Calculated properties

| Crystal | Space group | Functional | Cell length a [Å] | Length of lattice vector c [Å] |
|---|---|---|---|---|
| Sn2Pb3SSe4 | R3m, rhombohedral | DFT-r2SCAN | 4.291 | 52.96 |